Task: estimate the r2SCANh result for CaAlSiH (P3m1).
Answer: calculated band gap 1.0 eV

Q: What does r2SCAN give for tetragonal Ag<sub>2</sub>BeSiS<sub>4</sub> (I-4, tetragonal)?
A: The volume is 19 Å³/atom.

Task: estimate the r2SCAN result for tetragonal Fe<sub>2</sub>Pt<sub>2</sub>Al (I4/mmm, tetragonal).
Answer: net magnetic moment 0.0 μB/atom

Task: estimate the r2SCAN+U result for rhombohedral Ca<sub>3</sub>WO<sub>6</sub> (R3, rhombohedral).
Answer: density 4.98 g/cm³ and energy above competing phases 30 meV/atom

Task: estimate the HSE06 result for MgCdS2 (P3m1).
Answer: calculated band gap 3.1 eV

Task: estimate the r2SCAN+rVV10 result for LiNbO3-type LiOsO<sub>3</sub>.
Answer: density 8.41 g/cm³, energy above competing phases -31 meV/atom and cohesive energy 5.30 eV/atom

Task: estimate the r2SCAN result for tetragonal CaEuAs (I4/mmm, tetragonal).
Answer: density 5.22 g/cm³, energy above competing phases 10 meV/atom, cohesive energy 3.54 eV/atom and states at Fermi level 0.22 per eV per atom

Task: estimate the PBE result for La2RuSbSe (P4/nmm).
Answer: formation energy -1.2 eV/atom

Task: estimate the r2SCAN result for monoclinic Sr<sub>6</sub>Bi<sub>2</sub>O<sub>9</sub> (P2, monoclinic).
Answer: net magnetic moment 0.0 μB/atom

Q: What does r2SCAN give for tetragonal LaNi<sub>2</sub>Sb<sub>2</sub> (I4/mmm, tetragonal)?
A: The net magnetic moment is 0.0 μB/atom.

Task: estimate the r2SCAN+rVV10 result for rhombohedral Sc<sub>3</sub>RhO<sub>6</sub> (R-3, rhombohedral).
Answer: density 4.80 g/cm³, energy above competing phases 11 meV/atom and cohesive energy 6.72 eV/atom

Task: estimate the r2SCAN result for hexagonal Th<sub>3</sub>Ni<sub>2</sub>PtAl<sub>3</sub> (P-62m, hexagonal).
Answer: density 10.07 g/cm³, cohesive energy 5.62 eV/atom and states at Fermi level 0.359 per eV per atom